First-principles data

| formula | symmetry | system | functional | remark | result |
|---|---|---|---|---|---|
| arsenic vacancy near the interface between HfO2 and Ga-terminated GaAs(001) | - | at 4.7 Å into GaAs off interface 1, the cation-terminated GaAs (001) upper face bordering HfO2, with bonds to 4 Ga | r2SCAN meta-GGA | one site in one model; the defect moves or rebonds away from this site; not converged with the cell's size; the same calculation in HSE06 missed its lab check | effective correlation energy U (negative for negative-U behavior), charge state -1 0.44 eV; effective correlation energy U (negative for negative-U behavior), charge state -2 -0.34 eV |
| cubic diamond (carbon) | - | substitutional Cd, total spin moment of 2 μB in the 0 charge state and 1 μB in the -1 charge state | HSE06 hybrid DFT | such energies were too low in their lab check | vertical luminescence energy for conduction-band electron capture, initial defect charge 0 2.65 eV; vertical photoionisation energy for electron release from charge state -1 2.89 eV; E_em for hole capture at q = -1 (vertical, if radiative) 2.41 eV; vertical optical transition energy for hole ionization at q = 0 2.64 eV |
| wurtzite aluminum nitride | P63mc, hexagonal | Hg-for-Al substitution, charge 0, spin 1/2, about C3v symmetry, nucleus: Hg with 4 N at 2.16 to 2.27 Å, part of the defect, 2.27 Å from the atom with the most spin | HSE06 hybrid DFT | the isotropic part lacks core polarization | smallest-magnitude principal value of the ¹⁹⁹Hg hyperfine tensor -1056 MHz; ¹⁹⁹Hg principal hyperfine constant A_2 (middle in magnitude) -1452 MHz; largest-magnitude principal value of the ¹⁹⁹Hg hyperfine tensor -1452 MHz |
| monoclinic gallium oxide | - | Be–Li complex (Be_Ga–Li_i), ground-state structure at each charge state q | HSE06 hybrid DFT | not checked against measurements | P_min (q = 0), lowest principal value of the elastic dipole tensor P_ij (P > 0 for expansion) -7.8 eV; median of the three elastic dipole tensor eigenvalues for the defect with charge 0 (positive when the crystal tends to expand) -1.2 eV; maximum eigenvalue of the elastic dipole tensor P_ij for q = 0 (positive = expansive) 8.9 eV |
| bare Mo(110) | - | band of the Mo-N stretch of NH2 bonded to Mo and N (mixed with the skeletal bend at NH bonded to two Mo and N; antisymmetric Mo-N stretch of NH bonded to two Mo and N; one mode per cell) at the reacting site after the step N2H4 → NHNH2* + H* (N2H4 dissociates at a bond to H), 1.1 nm² cell | DFT (PBEsol) | not checked against measurements; the product may have lower forms | out-of-plane IR intensity per cell 0.3 km/mol |
| amorphous In-Ga-Zn oxide (In:Ga:Zn = 1:3:6) | - | O atom (neighbours Ga at 1.89 Å (which has 4 O), Zn at 1.93 Å (4 O), In at 2.07 Å (6 O)), defect-free, quenched sample 5 | r2SCAN meta-GGA | not checked against measurements; a learned potential made the glass | initial-state ΔBE(O 1s) vs. the O mean in the defect-free film 0.11 eV |
| a-La2O3/a-SiO2 interface with a nearby oxygen vacancy | - | 1.5 Å from interface 2 in a-La2O3, coordinated by 4 La | HSE06 hybrid DFT | one site in one model; the defect moves or rebonds away from this site | net spin magnetic moment in charge state -1 1 μB; shortest La-La distance across the vacancy in charge state -1 3.91 Å; largest Hirshfeld atomic magnetic moment, on La, in charge state -1 0.18 μB |
| (101) surface of α-cristobalite SiO2 with 4.9 Q³ silanols/nm² | - | band of the rock of NH2 bonded to N and Ru (mixed with the twist of NH2 bonded to N and Ru; one mode per cell) at the reacting site after the step O-Ru(EtCp)* + N2H4 → O-Ru(NHNH2)* + EtCpH (earlier: Ru(EtCp)(dmpd) binds at O-H and loses dmpd as Hdmpd; dmpd = 2,4-dimethylpentadienyl), lateral cell size 1.6 nm² | rev-vdW-DF2 | such values missed their lab check in r2SCAN+rVV10; the product may have lower forms; less sure, as it couples to atoms that were held | harmonic vibrational frequency 640 cm^-1 |
| the reaction SiCl4* → SiCl3* + Cl* on Ru/Si-terminated CsCl-type RuSi(110) precovered with 2.1 tmm per nm² | - | 0.97 nm² cell, tmm: trimethylenemethane | harmonic transition-state theory on r2SCAN+rVV10//rev-vdW-DF2 | the same calculation in rev-vdW-DF2 missed its lab check on clean surfaces' barriers; may be too fast, as any rise to the separated fragments isn't counted; DFT didn't follow the whole path | log10 of the forward rate constant in s⁻¹ at 200 °C 4.4; log10 of the forward rate constant in s⁻¹ at 300 °C 5.8; log10 of the forward rate constant in s⁻¹ at 400 °C 6.8; log10 of the reactive uptake coefficient at 300 °C, excluding site blocking by the layer -5.9 |
| gaseous Ta(NEt2)2 | - | name: bis(diethylamido)tantalum | binary-encounter-Bethe (BEB) theory on G0W0 levels//ωB97X-D3(BJ) | not checked against measurements | total ionisation cross section σ_ion for 8 eV electrons 1.87 Å²; total ionisation cross section σ_ion for 10 eV electrons 3.72 Å²; total ionisation cross section σ_ion for 12 eV electrons 5.58 Å²; total ionisation cross section σ_ion for 15 eV electrons 9.49 Å²; total ionisation cross section σ_ion for 20 eV electrons 17.3 Å²; total ionisation cross section σ_ion for 30 eV electrons 27.9 Å² |
| one nitrogen atom on free-standing monolayer hexagonal BN with a B monovacancy whose 3 surrounding atoms are replaced by O | - | in its deepest potential well | rev-vdW-DF2 on r2SCAN+rVV10 geometries | bonds of the sheet break open; a lower state that displaces an atom of the sheet isn't counted | magnetic moment from the integrated net spin density 1 μB |
| protolysis reaction HfCl4(g) + CH3CH(CH3)OH(g) → Hf(CH3CH(CH3)O)Cl3(g) + HCl(g) | - | - | transition-state theory with Eckart tunneling on r2SCAN-D4//ωB97X-D3(BJ) | the same calculation in ωB97M-V missed its lab check on rates | log10 rate constant (cm3 molecule-1 s-1, 100 °C, high-P limit) -12.8; log10 rate constant (cm3 molecule-1 s-1, 200 °C, high-P limit) -13.2; log10 rate constant (cm3 molecule-1 s-1, 300 °C, high-P limit) -13.5; log10 rate constant (cm3 molecule-1 s-1, 400 °C, high-P limit) -13.6 |
| clean GaN(10-10) | - | surface Ga atom (bonded to 3 N, and to C of the adsorbate; 0.1 Å below the adsorbate-free surface's top heavy atom) beside intact adsorbed hexafluoroacetylacetone (enol), coverage 1.01 × 10¹⁴ cm⁻² | r2SCAN+rVV10 | at best metastable, as a reacted form is lower | d_min(Ga–N) 1.90 Å; longest Ga–N bond 1.97 Å; length of the Ga-C bond to the adsorbed species 2.13 Å |
| the gas-phase protolysis TaCp(CO)4 + HBr → TaBr(CO)4 + CpH | - | - | ωB97X-D3(BJ) | - | molar activation entropy from infinitely separated reactants along the singlet reaction path at 1 bar and 298 K -153.5 J/(mol K); zero-point vibrational energy contribution to the enthalpy of activation from separated reactants along the singlet path 3.7 kJ/mol |
| H-terminated Si(110) (apart from the reaction site) | - | band of the antisymmetric Si-H stretch of SiH3 bonded to Si (one mode per cell) at the reacting site after the step Si2H6(g) → SiH3* + SiH3* (at two bonded surface atoms (bare Si and bare Ge)), lateral cell size 1.3 nm² | DFT (PBEsol) | the product may have lower forms | d_avg of the bonds involved in the stretching mode 1.502 Å |
| polar o-HfO2 with 6.25% of the cations replaced by Gd and 1.56% of the O sites left vacant as compensation | - | (111) film, +1% biaxial strain, Hf30Gd2O63 SQS cell, homogeneous polarization switching with polar and spacer layers interchanged | r2SCAN+rVV10 | another path to the same state is lower; 4f levels left out | transition-state cell volume normalised by the number of cation sites 35.11 Å³; theoretical energy band gap (at the transition state) 4.00 eV |